Simulation summary

Formula, Space group, Theory, Result
ordered Hg0.5Zn0.5S, Cm, DFT-PBE, shear modulus (VRH average) 22.63 GPa; Hill-averaged Young's modulus 60.18 GPa; Poisson's ratio (Voigt–Reuss–Hill average) 0.330
ZrHf2CN2, P-3m1, PET-OMat-S (machine-learned potential), shear modulus (VRH average) 149.9 GPa; Hill-averaged Young's modulus 372.4 GPa; C11 437.4 GPa; C12 133.7 GPa; C13 153.9 GPa; C33 406.1 GPa